Computed values

Q: What does GGA-PBEsol give for Co2AgCu in R3m ((0001) in-plane biaxial strain of +2%)?
A: The ε_zz (z normal to the (0001) plane) is -1.415 %.

Task: estimate the r²SCAN result for LiCaGa in P-6m2 ((0001) in-plane biaxial strain of -0.8%).
Answer: ε_zz (z normal to the (0001) plane) 0.443 %

Q: What does GGA-PBEsol give for ScInAlN3 in P3m1 ((0001) in-plane biaxial strain of +0.5%)?
A: The ε_zz (z normal to the (0001) plane) is -0.227 %.

Task: estimate the GGA-PBEsol result for Sc6InN7 in R-3m ((0001) in-plane biaxial strain of +1%).
Answer: ε_zz (z normal to the (0001) plane) -0.483 %

Q: What does r²SCAN give for Cd2TiSnO6 in R3 (+1% biaxial strain in the (0001) plane)?
A: The ε_zz (z normal to the (0001) plane) is -1.055 %.

Task: estimate the GGA-PBEsol result for Ta2NbTiN4 in P3m1 ((0001) in-plane biaxial strain of +0.5%).
Answer: ε_zz (z normal to the (0001) plane) -0.259 %

Q: What does r²SCAN give for ilmenite-type magnesium metasilicate ((0001) in-plane biaxial strain of -3%)?
A: The ε_zz (z normal to the (0001) plane) is 1.374 %.

Task: estimate the PBE+D3(BJ) result for TiSn2S6 in P-3m1 ((0001) in-plane biaxial strain of -1.2%).
Answer: ε_zz (z normal to the (0001) plane) 0.810 %

Q: What does GGA-PBEsol give for CdGeP2 (cadmium germanium phosphide) in R3m ((0001) in-plane biaxial strain of +3%)?
A: The ε_zz (z normal to the (0001) plane) is -1.904 %.

Q: What does GGA-PBEsol give for Pt3NiAl4 in R3 (-0.5% biaxial strain in the (0001) plane)?
A: The ε_zz (z normal to the (0001) plane) is 0.468 %.

Task: estimate the r²SCAN result for CSi3 in P3m1 (-0.5% biaxial strain in the (0001) plane).
Answer: ε_zz (z normal to the (0001) plane) 0.225 %

Task: estimate the rev-vdW-DF2 result for WCrTe4 in P-6m2 (-1.2% biaxial strain in the (0001) plane).
Answer: ε_zz (z normal to the (0001) plane) 0.859 %

Task: estimate the GGA-PBEsol result for SnGe3 in R3m (-0.5% biaxial strain in the (0001) plane).
Answer: ε_zz (z normal to the (0001) plane) 0.234 %

Q: What does GGA-PBEsol give for In3AsSb2 in P3m1 ((0001) in-plane biaxial strain of +0.5%)?
A: The ε_zz (z normal to the (0001) plane) is -0.311 %.

Q: What does GGA-PBEsol give for MgTiNi2Bi2 in R3m ((0001) in-plane biaxial strain of -2%)?
A: The ε_zz (z normal to the (0001) plane) is 1.670 %.

Q: What does GGA-PBEsol give for HfZrCN in R3m (-1.6% biaxial strain in the (0001) plane)?
A: The ε_zz (z normal to the (0001) plane) is 1.018 %.